Calculated properties

Formula & Symmetry & Case & Functional & Remark & Cleavage energy [J/m2] \\
\hline
CdI$_3$Li & C2/m, no. 12 & freestanding sheet, 2L & PET-MAD-S 1.6+D3(BJ) (machine-learned potential) & - & 0.21 \\
SSb$_4$Te$_5$ & Cm, no. 8 & freestanding sheet, thickness 1 layer & SevenNet-0+D3(BJ) (machine-learned potential) & - & 0.42 \\
HfSe$_2$TaTe$_2$ & P2/m, no. 10 & freestanding sheet, 2L & rVV10 & - & 0.47 \\
AgCuS$_6$ & C2/m, no. 12 & freestanding sheet, 2L & rVV10 & doubtful: the cells may differ in a second way, such as a distortion that only some of them made, so their differences needn't come from the stated change & 0.35 \\
GeI$_2$La$_2$ & P$\bar{3}$m1, no. 164 & freestanding sheet, thickness 1 layer & r²SCAN+D3(BJ) & - & 0.20 \\
FeGeOSe & Pca2$_1$, no. 29 & freestanding sheet, 2L & rVV10 & not the ground state; doubtful: the cells may differ in a second way, such as a distortion that only some of them made, so their differences needn't come from the stated change & 0.31 \\
Cl$_4$GaOTa & C2, no. 5 & freestanding sheet, 2L & r²SCAN+rVV10 & - & 0.24 \\
ZrSe2 & P-6m2 & sheet, 5 layers & r²SCAN+D3(BJ) & - & 0.65 \\
MgV2O2F8 & C2/m & sheet, 3 layers & MACE-MPA-0+D3(BJ) (machine-learned potential) & - & -0.11 \\
Ge$_2$I$_6$Mg & C2/m, no. 12 & freestanding sheet, thickness 1 layer & r²SCAN+rVV10 & - & 0.20 \\
Sb$_2$SeTe$_2$ & C2/m, no. 12 & freestanding sheet, 2L & r²SCAN+D3(BJ) & - & 0.32 \\
Mo$_2$SeTe$_3$ & Cm, no. 8 & freestanding sheet, 2L & rVV10 & - & 0.48 \\
ClH$_2$La & R$\bar{3}$m, no. 166 & freestanding sheet, 3L & r²SCAN+D4 & doubtful: the cell may not be fully relaxed & 0.17 \\
S$_6$Se$_2$Sn$_3$Ta & Pm, no. 6 & freestanding sheet, thickness 1 layer & r²SCAN+D3(BJ) & - & 0.30 \\
rhodium bromide & C2/m, no. 12 & freestanding sheet, thickness 1 layer & HSE06+D3 & - & 0.17 \\
MoNbS$_6$V & Cm, no. 8 & freestanding sheet, thickness 1 layer & rVV10 & - & 0.49 \\
CuF$_{12}$V$_2$ & P$\bar{1}$, no. 2 & freestanding sheet, thickness 1 layer & rVV10 & - & 0.24 \\
NbS$_8$Sn$_3$ & C2/m, no. 12 & freestanding sheet, 2L & rVV10 & doubtful: the cells may differ in a second way, such as a distortion that only some of them made, so their differences needn't come from the stated change & 0.36 \\
ClSSc & Pmmn, no. 59 & freestanding sheet, 3L & rev-vdW-DF2 & - & 0.24 \\
Hf3S2Se3Te & Cm & sheet, 2 layers & rVV10 & - & 0.37 \\
InSbSe & Cm, no. 8 & freestanding sheet, thickness 1 layer & HSE06+D3 & - & 0.19 \\
ZrTiSe2Te2 & P2/m & sheet, 1 layer & r²SCAN+D3(BJ) & - & 0.38 \\
CaPS$_3$ & R$\bar{3}$, no. 148 & freestanding sheet, 4L & PET-MAD-S 1.6+D3(BJ) (machine-learned potential) & - & 0.26 \\
SnZnS2 & P63mc & sheet, 4 layers & rVV10 & - & 1.13 \\